DFT results

With detailed balance with unit sticking on RPBE//rev-vdW-DF2, we obtain for the CH₃Br/Mo(110) adsorption system (remark: the same calculation in rev-vdW-DF2 missed its lab check on binding energies) a log10 of the desorption rate constant in s⁻¹ (200 °C) of 13.2, a log10 of the desorption rate constant in s⁻¹ (300 °C) of 13.5 and a log10 of the desorption rate constant in s⁻¹ (400 °C) of 13.6.

Calculations on Re on Mo's site beside a vacancy of S in free-standing monolayer 2H-MoS2 with HSE06 (remark: such sites, shapes and spins missed their lab check) yield a net spin moment (charge +1) of 0.0 μB, a distance from the Re atom to its nearest neighbour, S (charge +1) of 2.33 Å, a Bader charge of the Re atom (charge +1) of 0.80 e, a net spin moment (charge 0) of 1 μB, a distance from the Re atom to its nearest neighbour, S (charge 0) of 2.33 Å and a Bader charge of the Re atom (charge 0) of 0.83 e.

Calculations on the transition state for diffusion of H into the Al-terminated θ-CuAl2(001) surface (weakest-bound atom of a 9.6 atoms/nm² H adlayer (7 per supercell), between its preferred adsorption site and its preferred subsurface site in the top 2.15 Å, others still adsorbed) with rev-vdW-DF2 (remark: the saddle leads to a state with another adatom moved) yield a vibrational frequency of H in the fixed host (lower of two modes across the path) of 671 cm⁻¹ and a vibrational frequency of H in the fixed host (higher of two modes across the path) of 941 cm⁻¹.

With RPBE-D3//r2SCAN+rVV10, we obtain for In(NMe2)3 adsorbed on bare wurtzite ZnO(10-10) (intact molecule, surface coverage 0.54 nm^-2) (remark: not checked against measurements; counts from the monomer, though the vapour can be largely dimers) an adsorption energy (negative if bound) of -4.23 eV.

With RPBE//rev-vdW-DF2, we obtain for the reaction Ru(dmbd)* → Ru* + dmbd* on Ru(10-11) (dmbd: 2,3-dimethylbutadiene) (remark: an earlier saddle may be higher) an activation barrier from the adsorbed reactant of 0.60 eV.

With r2SCAN+rVV10, we obtain for pyridine adsorbed on amorphous HfO2 with 6.7 F per nm² (coverage 0.84 per nm², intact) (remark: one small patch, and a learned potential made the glass; the surface is metastable, as it has a lower form) a shortest bond from adsorbate N to surface Hf of 2.46 Å and a largest change in C-N bond length on adsorption of 0.012 Å.

With LAK on r2SCAN geometries, we obtain for an O atom (bonded to 1 In and 3 Zn; 3.26 Å from the defect) at interstitial H (charge +1; as a hydroxyl; nearest metals Zn at 2.4 Å, In at 2.5 Å, Zn at 2.6 Å, In at 2.7 Å and Zn at 2.7 Å) in amorphous indium zinc oxide with an atomic In:Zn ratio of 1:1 (remark: such values missed their lab check; a learned potential made the glass; includes a lasting rearrangement of the glass) a quadrupole coupling C_Q of ¹⁷O of 1.84 MHz.

With harmonic transition-state theory on rev-vdW-DF2, we obtain for WH₂(a) → WH(a) + H(a) on the W(110) facet (remark: this method missed its lab check on barriers) a log10 of the forward rate constant in s⁻¹ (200 °C) of 7.8, a log10 of the forward rate constant in s⁻¹ (300 °C) of 8.7, a log10 of the forward rate constant in s⁻¹ (400 °C) of 9.4 and a log10 of the backward rate constant in s⁻¹ (300 °C, per site at unit coverages) of 10.4.